Computed values

| compound | symmetry | case | functional | remark | result |
|---|---|---|---|---|---|
| amorphous ZrO2 | - | one He atom, at one cell's lowest site, centred 2.43 Å from the nearest atom of the undisturbed glass, closest contact He to Zr 2.48 Å, at rest | r2SCAN+rVV10 | a learned potential made the glass | Bader charge of He -0.03 e; largest displacement of an atom of the glass 0.08 Å; strain energy of the glass 0.01 eV |
| silicon carbide | #186 | interstitial He at the triple Shockley stacking fault (5,3) on (0001), 4H polytype, Zhdanov numbers counted towards the Si face, charge 0 | r2SCAN (VASP) | - | Bader charge of He (on the lowest site in or beside the fault) -0.1 e; shortest He-Si distance (on the lowest site in or beside the fault) 2.009 Å; Bader charge of He (far from the fault) -0.1 e; shortest He-Si distance (far from the fault) 2.010 Å; relaxation volume (far from the fault) 3.4 Å³ |
| SiOCN glass (H atomic fraction 11%, model stoichiometry Si40O40N18C10H14) | - | one He atom, at one cell's bottleneck, in a ring of 7 Si, 2 N and 5 O atoms, centred 1.76 Å from the nearest atom of the undisturbed glass, closest contact He to O 2.18 Å, at the transition state | r2SCAN+rVV10 | the glass is a bond-switching model | Bader charge of He -0.02 e; largest displacement of an atom of the glass 1.09 Å; strain energy of the glass 0.20 eV |
| non-crystalline Si2N2O | - | one He atom, at one cell's bottleneck, in a ring of 6 Si, 4 N and 2 O atoms, centred 1.88 Å from the nearest atom of the undisturbed glass, closest contact He to O 2.02 Å, at the transition state | r2SCAN+rVV10 | a learned potential made the glass | Bader charge of He -0.05 e; largest displacement of an atom of the glass 0.14 Å; strain energy of the glass 0.15 eV |
| phosphosilicate glass with one P to eight Si (modelled as Si32P4O74) | - | one He atom, at one cell's lowest site, centred 3.04 Å from the nearest atom of the undisturbed glass, closest contact He to O 3.05 Å, at rest | r2SCAN+rVV10 | the glass is a bond-switching model | Bader charge of He -0.01 e; largest displacement of an atom of the glass 0.01 Å; strain energy of the glass 0.00 eV |
| organosilicate glass (SiCOH) with CH3/Si = 2/3 (Si27C18O45H54 model) | - | one He atom, at one cell's lowest site, centred 2.76 Å from the nearest atom of the undisturbed glass, closest contact He to H 2.78 Å, at rest | r2SCAN+rVV10 | the glass is a bond-switching model | Bader charge of He -0.01 e; largest displacement of an atom of the glass 0.03 Å; strain energy of the glass 0.00 eV |
| non-crystalline Si4O5N2 | - | one He atom, at one cell's lowest site, centred 2.92 Å from the nearest atom of the undisturbed glass, closest contact He to O 2.93 Å, at rest | r2SCAN+rVV10 | a learned potential made the glass | Bader charge of He -0.01 e; largest displacement of an atom of the glass 0.01 Å; strain energy of the glass 0.00 eV |
| organosilicate glass (SiCOH) with CH3/Si = 1/3 (Si30C10O55H30 model) | - | one He atom, at one cell's bottleneck, centred 1.97 Å from the nearest atom of the undisturbed glass, closest contact He to H 2.14 Å, at the transition state | r2SCAN+rVV10 | the glass is a bond-switching model; what the saddle joins is unconfirmed; the top is approximate, as no saddle converged | Bader charge of He -0.02 e; largest displacement of an atom of the glass 0.24 Å; strain energy of the glass 0.03 eV |
| Si40C44H60 model of a-SiC:H at 42 at% H | - | one He atom, at one cell's lowest site, centred 2.31 Å from the nearest atom of the undisturbed glass, closest contact He to H 2.35 Å, at rest | r2SCAN+rVV10 | the glass is a bond-switching model | Bader charge of He -0.02 e; largest displacement of an atom of the glass 0.08 Å; strain energy of the glass 0.00 eV |
| scandium trialuminide | #221 | diffusion of interstitial He, at the highest saddle for diffusion in three dimensions, He next to 1 Sc and 2 Al | r2SCAN | - | Bader charge of He -0.21 e; Bader volume of He 4.6 Å³ |
| tungsten | #229 | He trapped at a vacancy, He next to 14 W | r2SCAN | - | Bader charge of He -0.12 e; Bader volume of He 5.2 Å³ |
| non-crystalline silicon oxycarbide containing 9 atom % C but no H (simulation cell Si42C10O64) | - | one He atom, at one cell's bottleneck, in a ring of 7 Si and 7 O atoms, centred 2.3 Å from the nearest atom of the undisturbed glass, closest contact He to O 2.38 Å, at the transition state | r2SCAN+rVV10 | the glass is a bond-switching model | Bader charge of He -0.02 e; largest displacement of an atom of the glass 0.08 Å; strain energy of the glass 0.02 eV |